First-principles data

Nb4O5 in P4_2/nmc, F substituting for O (F_O) (site 1 of 2), 1/20 substitution | PBEsol | electronic density of states near the Fermi level (within about 0.4 eV): 0.279 states/eV per atom
Hf6ZnSn2 in P-62m | HSE06 (remark: doubtful: it includes the strain energy of another functional's geometry) | ΔHf: -0.32 eV per atom
Mg2Cd3ZnSe6 in Cm | PBEsol | calculated widest DOS gap near the Fermi level EF: 1.170 eV | calculated occupied-unoccupied gap: 1.170 eV
Lu3NiPd2Pb3 in P-6 | HSE06 | average volume per atom: 21.4 Å^3/atom
ordered Sr0.5Ca2.5Mg2(110) in P4/mmm, slab thickness = 5.6 Å | r2SCAN | electronic density of states near the Fermi level (within about 0.2 eV): 0.940 states/eV per atom
zinc-blende InSb in F-43m, Sr substituting for In (Sr_In), 1/16 substitution | r2SCAN (remark: doubtful) | net spin magnetisation per cell: 0.219 μB | largest local magnetic moment (spin contribution): 0.015 μB
La2AgAl7 in P-4m2 | PBEsol | electronic density of states near the Fermi level (within about 0.4 eV): 0.380 states/eV per atom
RuNi5(010) in Pmmn, slab thickness = 7.5 Å | HISS (remark: doubtful: it includes the strain energy of another functional's geometry) | specific surface energy: 1.72 J/m²